Computed values

PBE run on Al1 Ba1 H1 Si1 in P3m1, -0.5% biaxial strain parallel to (0001) finished: me* = 0.29 m0